DFT results

Crystal & Space group & Case & Method & Remark & Theoretical band-gap energy [eV] & lab value \\
\hline
CoB & I41/amd & +0.5% biaxial strain in the (001) plane & HSE06 hybrid DFT & - & 0.00 & unstrained CoB (Pnma): band gap 0 eV (a metal, no gap) \\
SrZrN2 & R-3m & - & r2SCAN+rVV10 & - & 0.59 & - \\
CaAgAsS4 & C2 & - & HSE06 hybrid DFT & doubtful: the cells may differ in a second way, such as a distortion that only some of them made, so their differences needn't come from the stated change & 2.04 & - \\
Pd3Pt3Ge8 & Pm & Pm order with 50% unlike pairs & r2SCAN meta-GGA & - & 0.00 & - \\